DFT results

Calculations on AgInO8Se2 in No. 12 with DFT-HSE06 yield a calculated lowest direct bandgap of 3.216 eV.